First-principles data

LDA on r2SCAN+rVV10 geometries run on antipolar Pbca Hf0.5Zr0.5O2 (211) slab in vacuum (5 cation layers), 4 NH-for-O substitution(s) per 90 Å² surface cell on each side, layer-by-layer Hf/Zr ordering, indices of the 10.0 × 5.2 × 5.1 Å bulk cell (remark: not checked against measurements) finished: surface energy (mean of both faces, relative to the crystal and free NH3 and H2O at 0 K) = 2.17 J/m2, energy relative to the bulk monoclinic (P21/c) phase and free NH3 and H2O at 0 K = 639.3 meV per cation, energy of the crystal that it was cut from relative to the bulk monoclinic (P21/c) phase = 26.8 meV per cation, energy change from the bare film (per O replaced by NH, taking up NH3 and giving off H2O, negative if favorable) = 0.965 eV